- tantalum nickel silicide (TaNiSi) (P-62m): DFT-r2SCAN ΔE<sub>f</sub> -0.6 eV atom⁻¹
- wurtzite-stannite SnHgAg<sub>2</sub>S<sub>4</sub>, substitutional In impurity at the Sn site (In<sub>Sn</sub>), substituted fraction x = 1/4: DFT-HSE06 (remark: doubtful: it includes the strain energy of another functional's geometry) substitution energy E<sub>sub</sub> 0.6 eV
- cesium lithium zirconium selenide (Cs<sub>2</sub>Li<sub>2</sub>ZrSe<sub>4</sub>) (C222), substitutional As impurity at the Se site (As<sub>Se</sub>), substituted fraction x = 1/16: DFT-PBEsol net spin magnetic moment per cell 1 μ_B, largest local magnetic moment (spin contribution) 0.382 μ_B
- LuTeH (P-6m2): DFT-r2SCAN bulk modulus K 78 GPa